DFT results

tetragonal La-Al compound La$_{3}$Al$_{2}$ (space group P4/mbm), Ca$_{\mathrm{La}}$ (6-fold site), 1 in every 18 substituted
functional: DFT (r2SCAN)
ΔE$_{sub}$: 0.39 eV